We ran ωB97X-D3(BJ) on the product complex of the gas-phase ligand exchange Ta((CH3)3CN)(N(CH3)2)3 + Si2H6 → TaH((CH3)3CN)(N(CH3)2)2 + CH3N(CH3)SiH2SiH3 (total electron spin 0) and found that its Si-N bond distance (bond that forms during the reaction) is 1.80 Å and its bond order (Mayer) of the Si–N bond formed on going from reactants to products is 0.88.
We ran HSE06 on r²SCAN geometries on slip by [001] on (010) in GeO$_2$ in P4$_2$/mnm (d = 0.49 Å between the atomic planes on either side of the cut) (remark: not checked against measurements) and found that its γ$_{usf}$ with in-plane atomic positions held fixed and relaxation along the plane normal is 3308 mJ/m².
When an O atom (bonded to 3 In at 2.07 to 2.25 Å) in amorphous In-Ga oxide (In:Ga = 3:1) (defect-free, quenched sample 4) is calculated with r2SCAN (remark: such values missed their lab check; a learned potential made the glass), the C_Q(¹⁷O) is -3.23 MHz and the quadrupolar asymmetry parameter η$_Q$ is 0.74.
We ran r²SCAN+rVV10 on the removal of one surface atom as SiBr(g) on initially clean Si(100)-p(2×2) with buckled dimers after adsorption of 1.7 Br atoms per nm² (surface unit cell of 1.18 nm²) (remark: not checked against measurements; an upper bound) and found that its lowest removal energy found among the sites, with any ligands supplied by the surface is 5.96 eV.
We ran r²SCAN+rVV10 on trisilylamine adsorbed on bare monoclinic HfO2(-111) (coverage 0.76 per nm², intact) (remark: at best metastable, as a reacted form is lower in r2SCAN+rVV10) and found that its adsorbate net charge from Bader analysis is 0.18 e and its vacuum level shift ΔE$_{vac}$ due to adsorption is -0.03 eV.
When trisilylamine adsorbed on bare cubic TaN(100), distorted (coverage 0.65 per nm², intact) is calculated with r²SCAN+rVV10 (remark: this method missed its lab check; the thin slab distorts; the surface is metastable, as it has a lower form; at best metastable, as a reacted form is lower in r2SCAN+rVV10; a bond of the surface opens), the adsorption energy (negative if bound) is -2.79 eV.
We ran B2GP-PLYP-D3(BJ)//ωB97X-D3(BJ) on gaseous GeF2Br2 (name: dibromodifluorogermane) and found that its VIE is 11.48 eV.
When the reaction SiF3CH3* → SiF2CH3* + F* on W(110) is calculated with rev-vdW-DF2 (remark: this method missed its lab check; DFT didn't follow the whole path), the activation energy from the adsorbed reactant is 0.31 eV and the apparent activation barrier, referenced to the gas-phase reactant is 0.01 eV.
When an O vacancy (charge 0; 3.0 Å into the amorphous SiO2 from the interface; nearest its centre are Si at 1.3 Å, Si at 1.5 Å and O at 2.2 Å) in a stack of non-crystalline SiO$_2$ layer over a non-crystalline InGaZnO$_4$ underlayer is calculated with PBEsol on HSE06 geometries (remark: atoms' shifts narrowly missed their lab check; one small model of the interface), the defect-induced O 1s core-level binding-energy shift without final-state effects, for an individual atom 2.9 Å from the defect centre is 0.11 eV, the defect-induced Si 2p core-level binding-energy shift without final-state effects, for an individual atom 3.1 Å from the defect centre is 0.05 eV, the defect-induced initial-state O 1s binding-energy shift averaged over 2 atoms 3.3 Å from the defect center is 0.04 eV, the defect-induced Si 2p core-level binding-energy shift without final-state effects, for an individual atom 3.5 Å from the defect centre is 0.03 eV, the defect-induced O 1s core-level binding-energy shift without final-state effects, for an individual atom 3.5 Å from the defect centre is 0.01 eV and the defect-induced ΔE$_B$(Si 2p) (initial state, averaged over 2 atoms 3.6 Å from the defect center, lower of 2 distinct values there) is 0.00 eV.
We ran rev-vdW-DF2//r²SCAN+rVV10 on the removal of one surface atom as SiF(g) on Si$_{0.5}$Ge$_{0.5}$(100)-(2×1), one Cl on each dimer atom, with 3.3 Cl nm⁻² subsequently substituted by F (surface unit cell of 1.23 nm²) (remark: not checked against measurements; an upper bound; one random arrangement of the alloy) and found that its lowest removal energy found among the sites, with any ligands supplied by the surface is 4.64 eV.
When the reaction [C2H5O]* + Mo(NtBu)2(NMe2)2 → NMe2* + [C2H5O]Mo(NtBu)2(NMe2) (Mo(NtBu)2(NMe2)2 = bis(tert-butylimido)bis(dimethylamido)molybdenum) at a full inhibitor layer of ethanol (bound by EtOH + OH* → C2H5O* + H2O; 5.4 per nm²), less one molecule per cell, on a-Al$_2$O$_3$ slab with 7.2 surface OH per nm² (1.11 nm² surface unit cell) is calculated with rev-vdW-DF2//r²SCAN+rVV10 (remark: not checked against measurements; one patch of a glass that a learned potential made; the slab has a lower form), the reaction energy from the separated reactants to the separated products is 0.37 eV.
We ran HSE06 ΔSCF on r²SCAN+rVV10 geometries on a C atom (bonded to N and 3 C; one of 2 alike) of gaseous bis(tert-butylimido)bis(dimethylamido)tungsten (W(NtBu)2(NMe2)2) (one molecule in free space) (remark: its lab check passed, but lacked some of these elements) and found that its C 1s core-electron binding energy (CEBE) relative to vacuum after calibration to a single measured line is 291.08 eV and its shift in C 1s core ionisation energy relative to carbon attached to 4 H in CH$_4$ gas is 0.24 eV.
We ran ωB97M(2)//PBE0-D3(BJ) on the gas-phase reaction Zr(NMe2)4(OMe2) → Zr(NMe2)4 + Me2O (remark: not checked against measurements) and found that its BDE at 298 K is 45.1 kJ/mol.
We ran r2SCAN on H$_{i}$-Si$_{Zr}$ in m-ZrO$_2$ (charge +1, atom: Si with 4 O at 1.62 to 1.69 Å, part of the defect) and found that its net Bader charge on Si in the ground state is 3.15 e.
When the gas-phase dissociation SiCl(SH)⁺ → SiCl + SH⁺ is calculated with ωB97M-V//ωB97X-D3(BJ) (remark: not checked against measurements), the ΔE of dissociation at 0 K is 4.99 eV.
We ran optB88-vdW//rev-vdW-DF2 on CH$_3$CHNCH$_3$ adsorbed on RhAl(110) exposing both Al and Rh atoms (remark: the same calculation in rev-vdW-DF2 missed its lab check on binding energies) and found that its ΔG$_{ads}$ (harmonic approximation, 200 °C, 10 Pa) is 0.26 eV, its ΔG$_{ads}$ (harmonic approximation, 300 °C, 10 Pa) is 0.54 eV and its ΔG$_{ads}$ (harmonic approximation, 400 °C, 10 Pa) is 0.83 eV.
We ran ωB97M-V/SMD//B3LYP-D4 on the aqueous cleavage of the Si-C bond of Si(OH)3-C≡CH (a cluster model of a low-k film, as made or after a plasma) by HF2⁻ (3 additional explicit H₂O, etchant at 1 mol L⁻¹, associative reaction path) (remark: this method missed its lab check; the change with temperature is unreliable; B3LYP-D4 and ωB97M-V disagree, so the saddle may be misplaced) and found that its overall free-energy barrier ΔG‡ (80 °C, largest climb from the reactants or any earlier minimum) is 65.0 kJ/mol and its log10 of the pseudo-first-order Eyring rate constant per bond in s⁻¹ at 80 °C and 1 mol/L etchant is 3.2.
When V_Ga close to the interface of amorphous Al$_2$O$_3$ deposited on amorphous InGa$_3$Zn$_2$O$_8$ (2.2 Å into the a-InGa$_3$Zn$_2$O$_8$ from interface 1) is calculated with HSE06 (remark: one site in one model; a metastable level; the glass itself may hold the carrier; the defect moves or rebonds away from this site; includes a wider rearrangement of the stack; this method missed its lab check), the ε(-1/-2) − E$_{VBM}$, a-InGa$_3$Zn$_2$O$_8$ is 2.10 eV.
We ran PBEsol on wurtzite GaN doped with 33.3% Er on the cation sites (unstressed, disorder represented by a single Ga$_{32}$Er$_{16}$N$_{48}$ quasirandom cell) (remark: not checked against measurements) and found that its ε$_{11}$^S (static, ⊥ c) is 11.56 and its static k value along c at fixed strain is 14.63.
When the reaction MoO2Cl2 → MoO2Cl* + Cl* at a full inhibitor layer of benzotriazole (bound by benzotriazole → C6H4N3* + ½ H2; 5.0 per nm²) on bare TiN(100) (1.78 nm² cell, gas at 10 Pa) is calculated with transition-state theory on rev-vdW-DF2//r²SCAN+rVV10 (remark: not checked against measurements; its electronic state is in doubt; with estimated vibrations), the Arrhenius activation energy referenced to the adsorbed state at 400 °C is 2.98 eV, the log10 of the surface reaction rate constant relative to the adsorbed state, k in s⁻¹, T = 400 °C is -11.8, the log10(k_−1/s⁻¹) for the reverse step at 400 °C is -0.5 and the log10(forward TOF / s⁻¹) at 400 °C, without the back reaction is -22.1.
When Ti(cyclo[CCHCHCHCHCH])(C6H6) adsorbed on Si-terminated C54-TiSi2(111) is calculated with rev-vdW-DF2, the shortest adsorbate-to-substrate Ti–Si bond distance is 2.69 Å, the d$_{min}$(Ti_ads-Ti_surf) is 2.70 Å, the shortest adsorbate-to-substrate C–Si bond distance is 1.96 Å, the longest titanium-carbon bond length in the adsorbate is 2.54 Å and the d$_{max}$(C-C) within the adsorbate is 1.43 Å.
When the elementary step *SiI + *H → *HI + *Si on the Si-terminated (011) surface of IrSi (b < a < c setting) is calculated with harmonic transition-state theory on r²SCAN+rVV10//rev-vdW-DF2 (remark: the same calculation in rev-vdW-DF2 missed its lab check on barriers; an adsorbate has partly split; no saddle, and the path may rise further), the 200 °C forward rate constant per site at unit coverages, log10(k/s⁻¹) is -1.1, the 300 °C forward rate constant per site at unit coverages, log10(k/s⁻¹) is 1.6 and the 400 °C forward rate constant per site at unit coverages, log10(k/s⁻¹) is 3.5.
When an H atom (of a hydroxyl; nearest O at 0.963 and 2.64 Å; its O has Zn at 1.95 Å (which has 4 O), In at 2.19 Å (6 O)) at interstitial H (charge -1; as a hydroxyl; nearest metals Zn at 2.5 Å, Ga at 2.7 Å, In at 2.9 Å, Ga at 3.3 Å and Ga at 3.6 Å) in InGaZnO$_4$ (amorphous, low density, 5.24 g/cm³) is calculated with HSE06 on r²SCAN geometries (remark: such values missed their lab check, which had only other elements; a learned potential made the glass; metals trap two of the electrons, and in HSE06 such forms are almost never as stable as charge +1; includes a lasting rearrangement of the glass), the ²H C_Q is 0.315 MHz and the quadrupolar asymmetry parameter η$_Q$ is 0.07.
We ran ωB97M-V/SMD//B3LYP-D4 on HF$_2$⁻-induced splitting of Si(OSiH$_3$)(OH)$_2$-OH (SiO$_2$ model cluster) at its Si–O bond under aqueous conditions (3 additional explicit H₂O, etchant at 1 mol L⁻¹, associative reaction path) (remark: this method missed its lab check; the change with temperature is unreliable) and found that its overall free-energy barrier ΔG‡ (80 °C, largest climb from the reactants or any earlier minimum) is 57.6 kJ/mol and its log10 of the pseudo-first-order Eyring rate constant per bond in s⁻¹ at 80 °C and 1 mol/L etchant is 4.3.
When a surface N atom (bonded to 2 Si, and to Hf of the adsorbate; 1.5 Å below the adsorbate-free surface's top heavy atom) beside the adsorbed product of the step Hf-N-H* + TaCl5 → Hf-N-TaCl4* + HCl (earlier: HfCl4 binds at N-H and loses Cl as HCl, then NH3 replaces the grafted group's Cl with NH2, releasing HCl (three times)) on (0001) surface of β-Si$_3$N$_4$ with NH$_2$ and NH coverages of 6.0 and 6.0 nm⁻² (θ = 0.67 nm⁻²) is calculated with r²SCAN on r²SCAN+rVV10 geometries (remark: the product may have lower forms), the N Bader charge (ground state) is -2.15 e and the Bader charge of N with the core hole (hole charge included) is -1.63 e.
We ran rev-vdW-DF2 on CH$_3$NHCH* → CH$_3$NHC* + H* on Cu(111) and found that its length of the breaking C-H bond in the transition state is 1.58 Å, its ν$_{imag}$ of the transition state (magnitude, slab frozen) is 844 cm^-1, its net QTAIM charge on the adsorbate in the transition state is -0.32 e and its ZPE correction to the forward barrier is -0.17 eV.
When gas-phase dissociative attachment (e + Sb(NH$_2$)$_2$ → NH$_2$ + Sb(NH$_2$)⁻) is calculated with PBE0-D3(BJ)//ωB97X-D3(BJ) (remark: not checked against measurements), the thermochemical threshold at 0 K is 1.64 eV.
When the aqueous equilibrium [Cr(H2O)6]³⁺ + C2H4O7P2⁴⁻ ⇌ [Cr(C2H4O7P2)(H2O)4]⁻ + 2 H2O (ligand, in any protonation state: 1-hydroxyethane-1,1-diphosphonate) is calculated with PBE0-D3(BJ)/SMD//B3LYP-D4 with no outer waters (remark: the same calculation in ωB97M-V/SMD missed its lab check; the method's mean absolute error on like measurements is 8.8 log units), the log K for binding at 25 °C is 53.9.
When a 5-layer stack of WS2 in AbA BcB CaC AcA BaB stacking (sites labeled bottom to top, uppercase for anions and lowercase for cations) is calculated with optB86b-vdW (remark: not checked against measurements), the valence band maximum with respect to the top-surface vacuum level is -5.294 eV and the conduction band minimum relative to the top vacuum level is -4.194 eV.
We ran PBEsol on W at the Σ7 (321)[-111] symmetric tilt grain boundary in bcc Mo (1.08 solute atoms per nm²) (remark: the same calculation in r2SCAN missed its lab check; the solute's site lies off the boundary plane) and found that its minimum segregation energy over all sites, relative to the most stable bulk Mo site (negative if bound) is 0.03 eV.
When D019 YAl$_3$ ((0001)-oriented single crystal, current direction [11$\bar{2}$0], completely diffuse boundary scattering at the surfaces) is calculated with r²SCAN + a Boltzmann size-effect model (remark: not checked against measurements; its bulk resistivity comes from a calculation that missed its lab check), the ρ$_{film}$ (5 nm, 295 K) is 53.0 μΩ-cm, the ρ$_{film}$ (10 nm, 295 K) is 37.9 μΩ-cm and the ρ$_{film}$ (20 nm, 295 K) is 29.9 μΩ-cm.
When gaseous RuCpI(CO)2 is calculated with PBE0-D3(BJ), the minimum Ru-C distance from the central atom to a ligand is 1.871 Å, the r$_{max}$(Ru–C), central atom to ligand is 2.261 Å, the Ru-I bond distance, center to ligand is 2.690 Å, the intrinsic atomic orbital charge on the central Ru is 0.59 e and the net atomic charge of the central ruthenium atom by Bader partitioning is 0.74 e.